monoclinic HfTi₄N₄ [C2/m, #12] by r2SCAN+rVV10 → magnetic moment 0.00 μB/atom
Y16Zr15TiO56 [R-3m] by HSE → computed band gap 4.43 eV
orthorhombic CaFe₂SiC(1 1 2) surface [Cmcm, #63] by r²SCAN → adsorption energy of H by r2SCAN -0.942 eV, adsorption energy of CO by r2SCAN -2.18 eV, adsorption energy of H less that of CO by r2SCAN 1.24 eV
monoclinic ordered MgSnAs₁.₅P₀.₅ [C2, #5], interstitial copper atom (Cuᵢ) by r2SCAN+rVV10 (remark: may include the filling of a band) → binding energy of one added Cu atom -1.65 eV
monoclinic Ag₂CdGeTe₂S₂ [C2, #5] by r²SCAN → volume 27.1 Å³/atom
Ba24Mn7SiO40 [I-4m2] by r2SCAN+U → magnetic moment 0.04 μB/atom
B2 FeCo(1 1 0) surface, slab: large by BEEF-vdW, on RPBE's structures → adsorption energy of O by BEEF-vdW -0.63 eV
orthorhombic YPdGe(0 5 1) surface [Imm2, #44] by r²SCAN → surface energy 1.40 J/m2
calcite LuBO3 [R-3c] by HSE → formation energy -3.20 eV/atom
tetragonal NbV₃O₁₀ [P-4m2, #115] by r2SCAN+rVV10 → depth of the self-trapped hole's level 1.33 eV, hole self-trapping energy 0.488 eV
tetragonal AgZn₂AlTe₄ [I-42m, #121] by r2SCAN+rVV10 → volume 29.2 Å³/atom
orthorhombic CaRh₂O₄(1 0 0) surface [Pnma, #62] by r²SCAN → ionization potential 2.35 eV